First-principles data

PBE+D3(BJ) predicts that Pt1 S2 Se2 Sn1 in Pm (remark: without LO-TO splitting) has a highest optical phonon frequency at Γ of 308 cm-1.